Calculated properties

At the DFT-PBE level, CoNi₃Si₄ [Pm] shows a ⟨dNN⟩ (Co site, 10-fold coordination) of 2.471 Å.

At the optB88-vdW level, SnPtS2Se2 [P2/m] shows a bulk modulus B0 of 41 GPa.

According to GLLB-SC, Sn3CdO4 [C2/m] has a hole effective mass (harmonic mean over directions) of 0.983 mₑ.

According to DFT-r2SCAN, CoOsO₄ [C2/m] has a magnetic moment per atom of 0.34 μ_B/atom.

According to DFT-r2SCAN, Li₂SrMgP₂O₈ [P3̄] has an electron band mass of 0.47 mₑ.

At the PET-OMat-S+D3(BJ) (machine-learned potential) level, ordered AlSe₀.₅S₀.₅ [R3m] shows an enthalpy of formation of -0.77 eV atom⁻¹.

At the vdW-DF-cx level, A-type Y2O3 [P-3m1] shows a calculated bandgap of 4.14 eV. When Y2O3 (Ia-3) is measured, the band gap is 5.5 eV.

According to DFT-PBEsol, InScO₃ [R32] has a cell parameter a of 5.408 Å, a lattice parameter c of 14.47 Å, a density of 5.649 g/cm³, a mean nearest-neighbor separation of 2.096 Å, a minimum first-shell distance around In of 2.123 Å and a longest In bond length in the first coordination shell of 2.269 Å.

At the SevenNet-l3i5 (machine-learned potential) level, ordered CdTe₀.₅S₀.₅ [P4/mmm] shows a bulk modulus B0 of 62 GPa.

At the rVV10 level, Re₂Mo₂SeTe₇ [Pm] shows an electronic density of states near the Fermi level (within about 0.4 eV) of 0.480 states/eV per atom.

According to DFT-PBE, NbW₂ [I4/mmm] has an enthalpy of formation of -0.06 eV atom⁻¹.

At the DFT-PBE level, wurtzite CuH (biaxially strained by -2% in the (101̄0) plane) (remark: without LO-TO splitting) shows a maximum zone-center phonon frequency (no LO-TO splitting) of 1180 cm-1.

At the DFT-PBEsol level, CdHgZnTe₃ [P3m1] shows an average volume per atom of 32.2 Å3/atom.

According to TPSS, ordered Mg₀.₅Zn₀.₅O [R3m] has a calculated bandgap of 1.71 eV. Experimentally, Mg0.5Zn0.5O (alloy) has a band gap of 4.5 eV (film, metastable solid solution).

According to DFT-r2SCAN, Cd5S3Se2 [R3m] has an average volume per atom of 26.8 Å3/atom.

According to HSE06@PBE, Cd2SSe [P3m1] has a calculated bandgap of 1.55 eV.

According to DFT-PBEsol, an atomically thin sheet of Ge₂PBr (remark: without LO-TO splitting) has a maximum zone-center phonon frequency (no LO-TO splitting) of 373 cm-1.

According to DFT-PBE, Pb₇S₂Se₅ [C2/m] (remark: doubtful) has an electron band mass of 0.15 mₑ.

At the PET-OMat-S (machine-learned potential) level, CaHfNi₁₀ [P6/mmm] shows a lowest zone-center optical phonon frequency (negative if imaginary) of 56.90 cm-1.

According to MACE-MPA-0 (machine-learned potential), Bi₃As₅ [R3m] (pressurized to 1 GPa) (remark: doubtful: it relaxed to a cell whose proportions differ from the given one's by over 8%) has an average volume per atom of 27.4 Å3/atom.

At the DFT-PBEsol level, trirutile-type MgBi₂O₆ shows an average volume per atom of 12.8 Å3/atom.

At the DFT-PBEsol level, MnRuAs [P6̄2m] shows an electronic density of states near the Fermi level (within about 0.2 eV) of 0.494 states/eV per atom, a spin polarisation in the vicinity of the Fermi level of -35.06 % and a largest single-site spin moment (m_max) of 3.521 μB.

At the WC level, YC₆ [Pm3̄m] shows an enthalpy of formation of 2.01 eV atom⁻¹.

According to r2SCAN+rVV10, TiPtS4 [C2/m] has an average volume per atom of 19.4 Å3/atom.